First-principles data

With TASK, we obtain for the (11-20) surface of RaSnF6 in R-3 (11.3 Å film) an electron affinity of 2.11 eV.

Calculations on the (100) surface of Al3AsBP3 in #25 (9.2 Å film) with DFT (LDA) yield an electron affinity of 5.22 eV.

Calculations on the (100) surface of Cl2I2MgRb2 in #139 (12.7 Å film) with DFT (PBEsol) yield an electron affinity of 2.17 eV.

With HISS, we obtain for a nanosheet of Mo3S9SeW2 (remark: doubtful) an electron affinity of 4.01 eV.